Calculated properties

Compound & Space group & System & Method & Remark & Result \\
\hline
TaSi & P63/mmc & - & LDA & - & average DOS within approximately ±0.2 eV of the Fermi level 0.815 states/eV per atom \\
Bi$_4$Sb$_2$Te$_9$ & C2/m, #12 & +3% biaxial strain in the (001) plane & PBE+D3(BJ) & - & strain energy E$_s$ 11.29 meV/atom; average in-plane stress (σ$_{xx}$ + σ$_{yy}$)/2 (tensile > 0) 1.770 GPa \\
FePd$_3$Cu$_3$Al & P$\bar{4}$m2, #115 & +1.6% biaxial strain in the (001) plane & EAM (force field) & - & average volume per atom 13.8 Å³ per atom \\
fluorite CdF$_2$ & Fm$\bar{3}$m, #225 & +0.8% biaxial strain in the (111) plane & PBE+D3 & - & strain energy E$_s$ 0.555 meV/atom; average in-plane stress (σ$_{xx}$ + σ$_{yy}$)/2 (tensile > 0) 0.805 GPa \\
ordered CoGe$_{0.5}$Si$_{0.5}$ & P4/mmm, #123 & - & WC & - & total magnetic moment per atom 0.20 μB per atom \\
NbW$_3$Se$_8$ & Pmm2, #25 & +3.6% uniaxial strain along [100] & r2SCAN+rVV10 & - & average DOS within approximately ±0.4 eV of the Fermi level 0.241 states/eV per atom \\
ordered Sn$_{0.75}$Si$_{0.25}$O$_2$ & R$\bar{3}$, #148 & +3% biaxial strain in the (10-10) plane & HSE06@PBE & - & computed E$_g$ (direct) 1.898 eV \\
GaI$_3$ & - & 2D form, on the lattice of InI3 & HSE06+D3(BJ) & - & electron affinity 4.79 eV \\
ordered Ge$_{0.5}$Si$_{0.5}$O$_2$ & Cmmm, #65 & - & PBE & - & static ε$_r$ 13.4 \\
rhombohedral Al4C3 & R-3m & +2.4% biaxial strain in the (11-20) plane & r²SCAN & doubtful & conduction-band effective mass 0.35 mₑ \\
HfSnO4 & Cmmm & +3% biaxial strain in the (001) plane & PBEsol & - & average volume per atom 13.0 Å³ per atom \\
SnGeSeTe & Pmm2, #25 & - & PET-MAD-S 1.6 (machine-learned potential) & - & average volume per atom 28.9 Å³ per atom \\